amorphous WO3 with 4.1 OH/nm² (model of the native oxide on W), reaction [C4H12NSi]H* + HfCl4 → [C4H12NSi]HfCl3* + HCl at a full inhibitor layer of bis(dimethylamino)dimethylsilane (bound by SiMe2(NMe2)2 + 2 H* → SiC4H13N* + C2H7N; 2.0 per nm²), cell footprint 1.46 nm², gas pressure set to 10 Pa by transition-state theory on rev-vdW-DF2//r2SCAN+rVV10 (remark: not checked against measurements; from a constrained structure, not a true saddle; one patch of a glass that a learned potential made; other bonds change too; the products lie above the transition state; the reference layer relaxed to a lower form; with estimated vibrations) → Arrhenius activation energy of the reaction from the adsorbed state at 250 °C 0.93 eV, log k (base 10, k in s⁻¹) for the surface reaction from the adsorbed state at 250 °C 4.1, log10 of the reaction probability at 250 °C -5.4
amorphous Al2O3 with 7.2 OH per 100 Å² of surface, reaction O-H* + MoO2Cl2 → O-MoO2Cl* + HCl at a full inhibitor layer of chlorotrimethylsilane (bound by SiMe3Cl + H* → SiC3H9* + HCl; 2.7 per nm²), less one molecule per cell,, cell footprint 1.11 nm², gas pressure set to 10 Pa by transition-state theory on HSE06-D3(BJ)//r2SCAN+rVV10 (remark: not checked against measurements; one patch of a glass that a learned potential made; the slab has a lower form; with estimated vibrations) → Arrhenius activation energy of the reaction from the adsorbed state at 400 °C 0.99 eV, log k (base 10, k in s⁻¹) for the surface reaction from the adsorbed state at 400 °C 5.8, log10 kr (reverse reaction, kr in s⁻¹) at 400 °C 7.8, −kB d ln k_des/d(1/T) of the gaseous product at 400 °C 0.37 eV, log10 of the first-order rate constant for desorption of the gaseous product in s⁻¹ at 400 °C 12.9, log10 of the reaction probability at 400 °C -3.2
clean (110) facet of W, reaction [C2H5O]* + HfCp2Me2 → Me* + [C2H5O]Hf(C5H5)2Me (HfCp2Me2 = bis(cyclopentadienyl)dimethylhafnium) at a full inhibitor layer of ethanol (bound by EtOH → C2H5O* + ½ H2; 6.7 per nm²), cell footprint 1.48 nm², gas pressure set to 10 Pa by transition-state theory on optB88-vdW//r2SCAN+rVV10 (remark: not checked against measurements; a higher saddle may lie on the way; an inhibitor lifts off the surface, over an unknown barrier; from a constrained structure, not a true saddle; includes a rearrangement of the surface; the top may be a constrained point on the way into the layer; with estimated vibrations) → Arrhenius activation energy of the reaction from the adsorbed state at 250 °C 2.22 eV, log k (base 10, k in s⁻¹) for the surface reaction from the adsorbed state at 250 °C -11.4, log10 kr (reverse reaction, kr in s⁻¹) at 250 °C -5.7, log10 of the reaction probability at 250 °C -22.8
clean (0001) facet of Ru, reaction benzaldehyde → C7H5O* + H* (by C-H scission), cell footprint 1.01 nm², gas pressure set to 10 Pa by transition-state theory on optB88-vdW//r2SCAN+rVV10 (remark: r2SCAN+rVV10 missed its lab check on sticking probabilities) → Arrhenius activation energy of the reaction from the adsorbed state at 250 °C 0.44 eV, log k (base 10, k in s⁻¹) for the surface reaction from the adsorbed state at 250 °C 8.8, log10 kr (reverse reaction, kr in s⁻¹) at 250 °C 8.1, log10 of the reaction probability at 250 °C 0.0
amorphous Si3N4 with 4.3 NH2 and 4.3 NH per nm², reaction [C2H3O2]* + Mo(cht)(CO)3 → [C2H3O2]Mo(cht)(CO)2* + CO (Mo(cht)(CO)3 = tricarbonyl(cycloheptatriene)molybdenum) at a full inhibitor layer of acetic acid (bound by AcOH + NH2* → C2H3O2* + NH3; 4.3 per nm²), 1.16 nm² cell, gas at 10 Pa by transition-state theory on ωB97M-V//r2SCAN+rVV10 (remark: not checked against measurements; an unconfirmed saddle; its edge-sharing tetrahedra may be unusually reactive; one patch of a glass that a learned potential made; the slab has a lower form; with estimated vibrations) → Arrhenius activation energy of the reaction from the adsorbed state at 250 °C 1.77 eV, log k (base 10, k in s⁻¹) for the surface reaction from the adsorbed state at 250 °C -4.0, log10 kr (reverse reaction, kr in s⁻¹) at 250 °C 7.2, log10 of the reaction probability at 250 °C -13.8
clean (0001) facet of Co, reaction HfCl4 → HfCl3* + Cl* at a full inhibitor layer of ethanol (bound by EtOH → C2H5O* + ½ H2; 5.4 per nm²), cell footprint 1.47 nm², gas pressure set to 10 Pa by transition-state theory on optB88-vdW//r2SCAN+rVV10 (remark: not checked against measurements; from a constrained structure, not a true saddle; the inhibitors move aside, over an unknown barrier; the top may be a constrained point on the way into the layer; with estimated vibrations) → Arrhenius activation energy of the reaction from the adsorbed state at 250 °C 0.56 eV, log k (base 10, k in s⁻¹) for the surface reaction from the adsorbed state at 250 °C 6.7, log10 kr (reverse reaction, kr in s⁻¹) at 250 °C 5.5, log10(forward TOF / s⁻¹) at 250 °C, without the back reaction -2.1
amorphous SiO2 with 4.1 Si-CH3 per nm², reaction aniline → NHPh* + H* (by N-H scission, opening one of the surface's Si-O bonds), 1.45 nm² cell, gas at 10 Pa by transition-state theory on optB88-vdW//r2SCAN+rVV10 (remark: r2SCAN+rVV10 missed its lab check on sticking probabilities; may include the release of crowding strain; one patch of a glass that a learned potential made; the saddle covers only part of the step; the slab may have a lower form) → Arrhenius activation energy of the reaction from the adsorbed state at 250 °C 1.28 eV, log k (base 10, k in s⁻¹) for the surface reaction from the adsorbed state at 250 °C -0.8, log10 kr (reverse reaction, kr in s⁻¹) at 250 °C 5.9, log10(forward TOF / s⁻¹) at 250 °C, without the back reaction -4.4
amorphous HfO2 with 6.7 OH per nm², reaction O-H* + HfCl4 → O-HfCl3* + HCl at a full inhibitor layer of trimethoxy(phenyl)silane (bound by SiPh(OMe)3 + H* → SiC8H11O2* + CH4O; 2.5 per nm²), less one molecule per cell,, 1.19 nm² cell, gas at 10 Pa by transition-state theory on r2SCAN+rVV10 (remark: not checked against measurements; one patch of a glass that a learned potential made; the reference layer relaxed to a lower form; with estimated vibrations) → Arrhenius activation energy of the reaction from the adsorbed state at 250 °C 1.71 eV, log₁₀ of the Arrhenius prefactor for the surface reaction starting from the adsorbed state, in s⁻¹, at 250 °C 13.1, log k (base 10, k in s⁻¹) for the surface reaction from the adsorbed state at 250 °C -3.4, log10 kr (reverse reaction, kr in s⁻¹) at 250 °C 1.5, −kB d ln k_des/d(1/T) of the gaseous product at 250 °C 0.38 eV, log10 of the pre-exponential factor for product desorption in s⁻¹ at 250 °C 14.2